First-principles data

crystal  system  theory  remark  ¹⁷⁷Hf Fermi contact hyperfine interaction [MHz]  ¹⁷⁷Hf anisotropic hyperfine parameter b (A∥ = a + 2b) [MHz]
m-hafnium(IV) oxide  S_O-W_Hf complex, charge 0, spin 1, on the O site with 3 Hf at a mean 2.08 Å, about C1 symmetry, nucleus: Hf with 7 O at 2.04 to 2.23 Å, 3.49 Å from the atom with the most spin  PBEsol on HSE06 geometries  hardly checked against measurements for such a metal; the isotropic part lacks core polarization  5.71  0.27